Simulation summary

Calculations on HI adsorbed on the bare (110) facet of W (non-dissociative adsorption, θ = 0.88 nm⁻²) with rev-vdW-DF2 (remark: at best metastable, as a reacted form is lower in r2SCAN+rVV10) yield a shortest bond from adsorbate I to surface W of 2.83 Å.